DFT results

* HfZrO4 (Pc), vacancy of O next to a vacancy of Zr, polar orthorhombic phase, Hf and Zr in alternate (001) planes, charge -2, on the O site with 2 Zr at 2.04 to 2.16 Å and 1 Hf at 2.13 Å: r²SCAN (remark: such values missed their lab check, which had only other elements) Zr 3d binding energy shift relative to defect-free bulk in the initial-state approximation (single atom 3.1 Å from the defect centre) -0.22 eV, Zr 3d binding energy shift relative to defect-free bulk in the initial-state approximation (single atom 3.5 Å from the defect centre) -0.60 eV
* monoclinic zirconium dioxide, defect pair of a vacancy on the oxygen sublattice and silicon incorporated on the zirconium sublattice, charge +2, on the O site with 4 Zr at 2.15 to 2.27 Å and the O site with 3 Zr at 2.05 to 2.16 Å: r²SCAN (remark: such values missed their lab check, which had only other elements) Zr 3d binding energy shift relative to defect-free bulk in the initial-state approximation (single atom 2.3 Å from the defect centre) 0.52 eV, Zr 3d binding energy shift relative to defect-free bulk in the initial-state approximation (single atom 2.9 Å from the defect centre) 0.19 eV, Zr 3d binding energy shift relative to defect-free bulk in the initial-state approximation (single atom 3.2 Å from the defect centre) 0.31 eV, Zr 3d binding energy shift relative to defect-free bulk in the initial-state approximation (single atom 3.4 Å from the defect centre) 0.60 eV, Zr 3d binding energy shift relative to defect-free bulk in the initial-state approximation (single atom 4.7 Å from the defect centre) 0.64 eV